Calculated properties

formula & case & functional & result \\
\hline
the second intermediate in the aqueous cleavage of the Si-O bond of SiF3-OGa(OH)2(H2O) (a cluster model of a silicate of Ga) by HF & 3 further explicit waters, etchant at 1 mol/L, associative path; at this point: adduct & ωB97M-V/SMD//B3LYP-D4 & Si-O Wiberg bond order (bond to the leaving group) 0.60; central Si atomic charge (IAO) 2.08 e; IAO partial charge of the leaving oxygen atom -0.85 e \\
second transition state in the aqueous cleavage of the Si-O bond of Si-OH at a corner of the cube Si8O12, whose other corners bear H (a cluster model of SiO2) by acid hydrolysis with H3O⁺ & 3 further explicit waters, etchant at 1 mol/L, associative path; at this point: Si-O breaks and 2 H transfers & ωB97M-V/SMD//B3LYP-D4 & Si-O Wiberg bond order (bond to the leaving group) 0.21; central Si atomic charge (IAO) 1.93 e; IAO partial charge of the leaving oxygen atom -0.73 e \\
transition state 2 of the Si(OSiH3)2(OH)-OH + H2PO4⁻ reaction in aqueous solution (Si–O scission, cluster model of SiO2) & 3 further explicit waters, etchant at 1 mol/L, associative path; at this point: H transfer & ωB97M-V/SMD//B3LYP-D4 & Si-O Wiberg bond order (bond to the leaving group) 0.48; central Si atomic charge (IAO) 1.86 e; IAO partial charge of the leaving oxygen atom -0.80 e \\
second transition state in the aqueous cleavage of the Si-O bond of Si(OH)2F-OH by OH⁻ & 3 further explicit waters, etchant at 1 mol/L, associative path; at this point: Si-O breaks and 2 H transfers & ωB97M-V/SMD//B3LYP-D4 & Si-O Wiberg bond order (bond to the leaving group) 0.28; central Si atomic charge (IAO) 1.93 e; IAO partial charge of the leaving oxygen atom -0.79 e \\
the second intermediate in the aqueous cleavage of the Si-O bond of SiF3-OTi(OH)3 (a cluster model of a silicate of Ti) by acid hydrolysis with H3O⁺ & 3 further explicit waters, etchant at 1 mol/L, associative path; at this point: adduct & ωB97M-V/SMD//B3LYP-D4 & Si-O Wiberg bond order (bond to the leaving group) 0.63; central Si atomic charge (IAO) 2.00 e; IAO partial charge of the leaving oxygen atom -0.76 e \\
second intermediate in the aqueous cleavage of the Si-O bond of SiF-O at a corner of the prism Si6O9, on the edge between its two triangles, whose other corners bear H (a cluster model of SiO2) by HF2⁻ & 3 further explicit waters, etchant at 1 mol/L, associative path; at this point: adduct & ωB97M-V/SMD//B3LYP-D4 & Si-O Wiberg bond order (bond to the leaving group) 0.53; central Si atomic charge (IAO) 1.92 e; IAO partial charge of the leaving oxygen atom -1.01 e \\
first transition state (TS1) along the pathway by which H3PO4 breaks the Si–O bond of Si(OH)3-OSi(OH)3 (a cluster representing SiO2) in water & no further explicit waters, etchant at 1 mol/L, associative path; at this point: Si-O forms and H transfer & ωB97M-V/SMD//B3LYP-D4 & Si-O Wiberg bond order (bond to the leaving group) 0.49; central Si atomic charge (IAO) 1.89 e; IAO partial charge of the leaving oxygen atom -0.88 e; Wiberg index of the developing Si···O bond 0.46 \\
intermediate in the aqueous cleavage of the Si-O bond of Si(CH3)(OH)2-OSiH3 (a cluster model of a low-k organosilicate) by acid hydrolysis with H3O⁺ & 4 further explicit waters, etchant at 1 mol/L, associative path; at this point: adduct & ωB97M-V/SMD//B3LYP-D4 & Si-O Wiberg bond order (bond to the leaving group) 0.41; central Si atomic charge (IAO) 1.79 e; IAO partial charge of the leaving oxygen atom -0.85 e \\
fourth intermediate in the aqueous cleavage of the Si-O bond of SiF3-OSiH3 (a cluster model of SiO2) by OH⁻ & 4 further explicit waters, etchant at 1 mol/L, associative path; at this point: adduct & ωB97M-V/SMD//B3LYP-D4 & Si-O Wiberg bond order (bond to the leaving group) 0.32; central Si atomic charge (IAO) 1.94 e; IAO partial charge of the leaving oxygen atom -0.84 e \\
second transition state in the aqueous cleavage of the Si-O bond of Si(CH3)3-OH (a cluster model of a low-k organosilicate) by water (helped by H3PO4) & 3 further explicit waters, etchant at 1 mol/L, associative path; at this point: Si-O breaks and H transfer & ωB97M-V/SMD//B3LYP-D4 & Si-O Wiberg bond order (bond to the leaving group) 0.19; central Si atomic charge (IAO) 1.52 e; IAO partial charge of the leaving oxygen atom -0.75 e \\
second transition state in the aqueous cleavage of the Si-O bond of Si(CF3)(OH)2-OSiH3 (a cluster model of a low-k film or a silane's monolayer) by HF & 3 further explicit waters, etchant at 1 mol/L, associative path; at this point: H transfer & ωB97M-V/SMD//B3LYP-D4 & Si-O Wiberg bond order (bond to the leaving group) 0.42; central Si atomic charge (IAO) 1.79 e; IAO partial charge of the leaving oxygen atom -0.90 e \\
first TS on the Si–O cleavage pathway for water attack on the SiO2 model cluster Si(OH)F2-OSiH3 in aqueous solution & 6 further explicit waters, in pure water, associative path; at this point: Si-O forms & ωB97M-V/SMD//B3LYP-D4 & Si-O Wiberg bond order (bond to the leaving group) 0.73; central Si atomic charge (IAO) 2.00 e; IAO partial charge of the leaving oxygen atom -1.02 e; Wiberg index of the developing Si···O bond 0.22 \\